isotropic Eliashberg theory in PBEsol gives B2 PdAl (space group Pm-3m) an isotropic Migdal–Eliashberg critical temperature of 0.5 K.

isotropic Eliashberg theory in PBEsol gives SrCuGe3 (space group I4mm) an isotropic Migdal–Eliashberg critical temperature of 0.2 K.

isotropic Eliashberg theory in PBEsol predicts that cubic Au1 Ge1 Li2 (space group F-43m) has an isotropic Migdal–Eliashberg critical temperature of 0.6 K.

isotropic Eliashberg theory in PBEsol gives cubic K1 Pb2 (space group Fd-3m) an isotropic Migdal–Eliashberg critical temperature of 1.9 K.

isotropic Eliashberg theory in PBEsol gives NaInPb6 (space group Fm-3m) an isotropic Migdal–Eliashberg critical temperature of 3.0 K.

isotropic Eliashberg theory in PBEsol predicts that B2 ScRu has an isotropic Migdal–Eliashberg critical temperature of 0.4 K.

isotropic Eliashberg theory in PBEsol gives orthorhombic Ge3 Zr1 (space group Cmcm) an isotropic Migdal–Eliashberg critical temperature of 0.2 K.

isotropic Eliashberg theory in r2SCAN gives ZrTi2Ga4 (space group I4/mmm) an isotropic Migdal–Eliashberg critical temperature of 0.6 K.

isotropic Eliashberg theory in PBEsol gives cubic Li1 Mg2 Pt1 (space group Fm-3m) an isotropic Migdal–Eliashberg critical temperature of 0.0 K.

isotropic Eliashberg theory in r2SCAN predicts that hexagonal B2 Li2 Mg1 (space group P-6m2) has an isotropic Migdal–Eliashberg critical temperature of 1.7 K.

isotropic Eliashberg theory in PBEsol predicts that hexagonal Ba1 Hg1 Pd1 (space group P-6m2) has an isotropic Migdal–Eliashberg critical temperature of 0.0 K.

isotropic Eliashberg theory in PBEsol predicts that hexagonal As2 Mg1 Pd2 Y1 (space group P6_3/mmc) has an isotropic Migdal–Eliashberg critical temperature of 2.5 K.

isotropic Eliashberg theory in PBEsol predicts that trigonal H2 N1 Ti2 (space group P-3m1) has an isotropic Migdal–Eliashberg critical temperature of 0.6 K.

isotropic Eliashberg theory in r2SCAN predicts that CuAu-type MgIn has an isotropic Migdal–Eliashberg critical temperature of 0.7 K.

isotropic Eliashberg theory in PBEsol gives Laves phase Mg2Ir3Si an isotropic Migdal–Eliashberg critical temperature of 8.7 K.

isotropic Eliashberg theory in r2SCAN gives tetragonal Al1 Cu1 Ga1 (space group P4mm) an isotropic Migdal–Eliashberg critical temperature of 0.0 K.

isotropic Eliashberg theory in PBEsol predicts that tetragonal Nb6 Zr1 (space group I4/mmm) has an isotropic Migdal–Eliashberg critical temperature of 18.4 K. In the lab, Nb6 Zr1 (phase not stated) shows a superconducting temperature of 10.8 K.

isotropic Eliashberg theory in PBEsol gives tetragonal Au1 Hf2 Sb3 (space group P-4m2) an isotropic Migdal–Eliashberg critical temperature of 0.9 K.

isotropic Eliashberg theory in PBEsol predicts that shandite-type Pd3Pb2Se2 has an isotropic Migdal–Eliashberg critical temperature of 1.9 K.

isotropic Eliashberg theory in PBEsol predicts that CuSe2 (space group Pnnm) has an isotropic Migdal–Eliashberg critical temperature of 0.8 K. In the lab, CuSe2 (phase not stated) shows a superconducting temperature of 2.43 K.

isotropic Eliashberg theory in PBEsol gives hexagonal As1 Ca1 H2 Ni1 (space group P-6m2) an isotropic Migdal–Eliashberg critical temperature of 0.2 K.

isotropic Eliashberg theory in PBEsol predicts that tetragonal In2 Na1 Sn1 (space group P4/mmm) has an isotropic Migdal–Eliashberg critical temperature of 2.2 K.

isotropic Eliashberg theory in PBEsol gives BaLaCu2Sb2 (space group P-3m1) an isotropic Migdal–Eliashberg critical temperature of 0.1 K.

isotropic Eliashberg theory in PBEsol gives monoclinic Ir1 O6 Rh2 (space group C2/m) an isotropic Migdal–Eliashberg critical temperature of 0.0 K.

isotropic Eliashberg theory in r2SCAN predicts that tetragonal Be1 Rh2 (space group I4/mmm) has an isotropic Migdal–Eliashberg critical temperature of 3.3 K.

isotropic Eliashberg theory in PBEsol gives tetragonal As1 O1 Pa1 (space group P4/nmm) an isotropic Migdal–Eliashberg critical temperature of 0.0 K.

isotropic Eliashberg theory in PBEsol gives Zr6IrBi2 (space group P-62m) an isotropic Migdal–Eliashberg critical temperature of 0.5 K.

isotropic Eliashberg theory in PBEsol gives trigonal Ac1 Ir1 Pt1 Ra1 (space group P3m1) an isotropic Migdal–Eliashberg critical temperature of 0.0 K.

isotropic Eliashberg theory in PBEsol predicts that TlPbSe2 (space group P4/mmm) has an isotropic Migdal–Eliashberg critical temperature of 7.9 K.

isotropic Eliashberg theory in PBEsol predicts that cubic La7 Lu1 (space group Fm-3m) has an isotropic Migdal–Eliashberg critical temperature of 8.0 K.

isotropic Eliashberg theory in r2SCAN gives half-Heusler MgAuSn (space group F-43m) an isotropic Migdal–Eliashberg critical temperature of 0.0 K.

isotropic Eliashberg theory in PBEsol predicts that cubic Mg1 Na3 (space group Pm-3m) has an isotropic Migdal–Eliashberg critical temperature of 0.0 K.